DFT results

formula	system	functional	remark	segregation energy at the most favourable site relative to the corresponding bulk CoSi2 site, negative if bound [eV]
Ti substituting for Co at the Σ11 (113)[1-10] symmetric tilt grain boundary in fluorite CoSi2	1.07 solute atoms per nm²	RPBE	not checked against measurements	-1.10